Calculated properties

Crystal; Symmetry; Theory; Result
hafnium platinum sulfide (HfPtS2); R-3m; HSE06; "DOS near E_F (about ±0.2 eV) 0.366 states/eV per atom; mean carrier speed at the Fermi energy 3.459 10⁵ m/s"
copper thallium selenide (CuTlSe2); I-42d; PET-OMAD-S (machine-learned potential); "isotropic shear modulus μ (Hill approximation) 18.05 GPa; polycrystalline Young's modulus (Hill) 48.81 GPa; C11 67.55 GPa; C12 47.98 GPa; C13 48.95 GPa; C33 69.38 GPa"